Calculations on Mg₂Ga₇Al₂ [P-1, no. 2] with DFT-r2SCAN yield a formation energy of 0.03 eV per atom.
With DFT-r2SCAN, we obtain for PdAsSe [Pca2₁, no. 29] a theoretical band gap of 0.00 eV.
Calculations on Hf₅Mn₄In [P4/mmm, no. 123] with r2SCAN + spin-orbit coupling yield a magnetic anisotropy constant of 11.9 MJ/m³ and a magnetic anisotropy energy of 6.6 meV per magnetic atom.
With DFT-r2SCAN, we obtain for bismuth scandate [P2₁/c, no. 14] an energy above hull of 57 meV/atom, a cohesive energy of 5.48 eV/atom, a density of 7.16 g/cm³ and a formation energy with spin-orbit coupling of -2.427 eV/atom.
With DFT-r2SCAN, we obtain for TiNiPt₆ [P4/mmm, no. 123] a mean Bader basin volume (Ti) of 8.6 Å³, a mean Bader basin volume (Ni) of 10.2 Å³ and a mean Bader basin volume (Pt) of 16.5 Å³.
Calculations on LiTl₂TiCl₆ [C2/m, no. 12] with DFT-HSE06 yield a theoretical band gap of 2.68 eV.
With DFT-r2SCAN, we obtain for MoP [Pnma] a colour CIELAB (L*) of 76, a colour CIELAB (a*) of 2, a colour CIELAB (b*) of 3 and a colour CIELAB (C*) of 4.
Calculations on Ca2VO4 [P21/c] with r2SCAN+U yield an elastic constant (C11) of 138 GPa, an elastic constant (C12) of 45.5 GPa, an elastic constant (C13) of 75.9 GPa, an elastic constant (C22) of 209 GPa, an elastic constant (C23) of 74.3 GPa and an elastic constant (C33) of 170 GPa.
Calculations on cobalt(II) tetrachloroaluminate [C2/c, no. 15] with DFT-HSE06 yield a theoretical least direct gap of 4.31 eV.
Calculations on Tl₆Ge₂O₇ [P-3, no. 147] with DFT-r2SCAN yield an electron mass (in the ab plane) of 0.33 m_e and an electron mass (along c) of 0.81 m_e.
Calculations on CaCu₆Sb₄ [P-6, no. 174] with DFT-r2SCAN yield a wavelength (dip in reflectance) of 480 nm and a reflectance (dip in reflectance) of 50 %.
Calculations on Li₂CdIrF₈ [Cmmm, no. 65] with DFT-HSE06 yield a sizes of the largest moments within atomic spheres (Ir) of 0.53 μB.
With DFT-r2SCAN, we obtain for Ba(AsF6)(BF4) [Pnma] an electron density of states mass of 1.3 m_e, an effective density of conduction states at 300 K of 3.8e+19 per cm³, a distance to the next conduction band of 0.17 eV, a hole density of states mass of 19 m_e, an effective density of valence states at 300 K of 2.1e+21 per cm³ and a distance to the next valence band of 0.00 eV.
With DFT-HSE06, we obtain for MnGe3Cl8 [P1] a sizes of the largest moments within atomic spheres (Mn) of 4.46 μB.
With DFT-r2SCAN, we obtain for Ba₄TiIrO₈ [Cmmm, no. 65] a magnetic moment of 0.00 μB per atom.
With DFT-r2SCAN, we obtain for NaLiHfF6 [P-31c] a volume of 13.0 Å³ per atom.
With DFT-r2SCAN, we obtain for Sc₃RhB₇ [Cmcm, no. 63] a plasma frequency of 2.48 eV, a rms Fermi velocity of 3.00 ×10⁵ m/s, a resistivity times mean free path of 25.6 ×10⁻¹⁶ Ω m², a lowest plasma frequency of 2.12 eV, a highest plasma frequency of 3.05 eV and a resistivity times mean free path along best axis of 18.5 ×10⁻¹⁶ Ω m².
With r2SCAN+rVV10, we obtain for C₁₂H₁₅Cl₂O₄P [P2₁, no. 4] a field gradient Vzz (P) of 6.09 ×10²¹ V/m² and a field gradient's asymmetry (P) of 0.79.
With r2SCAN+U, we obtain for Ca₂V(PO₄)(P₂O₇) [P2₁/c, no. 14] a field gradient Vzz (V) of -6.92 ×10²¹ V/m², a field gradient's asymmetry (V) of 0.09, a quadrupole coupling size (V) of 8.70 MHz and a highest NQR line (V) of 1.86 MHz.
With r2SCAN+rVV10, we obtain for C₉H₁₀ClFO₂S [P-1, no. 2] an energy above hull of 240 meV/atom, a cohesive energy of 4.62 eV/atom and a density of 1.63 g/cm³.
Calculations on C₁₀H₁₂S₄ [P-1, no. 2] with r2SCAN+rVV10 shifted to the HSE06 gap yield a refractive index at long wavelengths of 1.95, an electronic permittivity of 3.79, a refractive index at 589 nm of 2.02, a birefringence at long wavelengths of 0.498, a birefringence at 589 nm of 0.571 and a Abbe number of 14.
With r2SCAN+rVV10, we obtain for Y₆ScSe₈ [Fm-3m, no. 225] a mean interband ε2 from 800 to 2500 nm of 5.1.
With r2SCAN+rVV10, we obtain for In₄Sb₃Se [I-42m, no. 121] an elastic constant (C11) of 55.0 GPa, an elastic constant (C12) of 37.2 GPa, an elastic constant (C13) of 35.5 GPa, an elastic constant (C33) of 49.7 GPa, an elastic constant (C44) of 12.0 GPa and an elastic constant (C66) of 9.5 GPa.
Calculations on BaSrRh₄Sn₂ [P-6m2, no. 187] with DFT-r2SCAN yield an electrons per atom (filled shells, Sn 5p) of 2.9 and a band centre from the Fermi level (filled shells, Sn 5p) of -2.92 eV.